Computed values

formula, space group, system, functional, result
TiCo2Al, P4/mmm, "under biaxial strain of +3% in the (110) plane, other dimensions fixed", DFT (PBE), average nearest-neighbor distance ⟨d_NN⟩ 2.575 Å; shortest Co nearest-neighbour distance 2.575 Å; longest Co bond length in the first coordination shell 2.575 Å
TaNbMo, P3m1, -, MACE-MPA-0 (machine-learned potential), volume per atom 17.3 Å3/atom